| crystal | system | functional | remark | result |
|---|---|---|---|---|
| wurtzite GaN with Zn on 37.5% of the cation sites and W on 12.5% of the cation sites | stress-free, one quasi-random Ga24Zn18W6N48 cell | HSE06 hybrid DFT | not checked against measurements | static relative permittivity εr normal to c at constant strain 12.56; low-frequency dielectric constant for E ∥ c, clamped cell 16.36 |
| magnesium-doped wurtzite ZnS (25% of cation sites) | stress-free, one quasi-random Zn36Mg12S48 cell | DFT (PBEsol) | not checked against measurements | static relative permittivity εr normal to c at constant strain 8.18; low-frequency dielectric constant for E ∥ c, clamped cell 8.72; ε∞ (E ⊥ c) 5.47; ε∞,∥ 5.58 |
| (Zn, Ge)-codoped w-GaN with Zn on 12.5% and Ge on 12.5% of cation sites | stress-free, one quasi-random Ga36Zn6Ge6N48 cell | DFT (PBEsol) | not checked against measurements | static relative permittivity εr normal to c at constant strain 10.79; low-frequency dielectric constant for E ∥ c, clamped cell 11.95 |
| wurtzite GaN with Zn on 25% of the cation sites and Ge on 25% of the cation sites | stress-free, one quasi-random Ga24Zn12Ge12N48 cell | DFT (PBEsol) | not checked against measurements | static relative permittivity εr normal to c at constant strain 11.29; low-frequency dielectric constant for E ∥ c, clamped cell 12.26 |
| (Ca, Sn)-codoped w-GaN with Ca on 4.17% and Sn on 4.17% of cation sites | stress-free, one quasi-random Ga44Ca2Sn2N48 cell | DFT (PBEsol) | not checked against measurements | static relative permittivity εr normal to c at constant strain 10.49; low-frequency dielectric constant for E ∥ c, clamped cell 11.69 |
| wurtzite GaN with Mg on 16.7% of the cation sites and Ti on 16.7% of the cation sites | (0001) film at +2% biaxial strain, one quasi-random Ga32Mg8Ti8N48 cell | DFT (PBEsol) | not checked against measurements | static relative permittivity εr normal to c at constant strain 12.12; low-frequency dielectric constant for E ∥ c, clamped cell 14.29 |
| wurtzite ZnO with Ce on 4.17% of the cation sites and compensating vacancies on 4.17% of the cation sites | stress-free, one quasi-random Zn44Ce2O48 cell | DFT (PBEsol) | not checked against measurements | static relative permittivity εr normal to c at constant strain 11.35; low-frequency dielectric constant for E ∥ c, clamped cell 12.15 |
| (Na, B)-codoped w-ZnO with Na on 16.7% and B on 16.7% of cation sites | stress-free, one quasi-random Zn32Na8B8O48 cell | r2SCAN meta-GGA | not checked against measurements | static relative permittivity εr normal to c at constant strain 9.38; low-frequency dielectric constant for E ∥ c, clamped cell 9.52 |